{"compound": "hydroxylated monoclinic HfO₂ (1̄11) facet with 2.3 terminal OH and 2.3 μ-OH groups per nm²", "system": "Br atom (bonded to Si, and to 2 Hf of the surface) of intact adsorbed SiBr4, coverage = 0.76/nm2", "method": "HSE06 ΔSCF on r2SCAN+rVV10 geometries", "remark": "its lab check passed, but had no case like this; partly dissociated, with a bond stretched by over 18%; at best metastable, as a reacted form is lower", "Br 3d5/2 BE (vs. E_vac of the adsorbate-free surface, one-point calibration to experiment) [eV]": 73.74}
{"compound": "adsorbate-free Rh(111)", "system": "Br atom (bonded to Si, and to Rh of the surface; one of 3 alike) of intact adsorbed SiBr4, coverage = 1.01/nm2", "method": "r2SCAN ΔSCF on r2SCAN+rVV10 geometries", "remark": "its lab check passed, but had no case like this; at best metastable, as a reacted form is lower", "Br 3d5/2 BE (vs. EF, one-point calibration to experiment) [eV]": 70.30}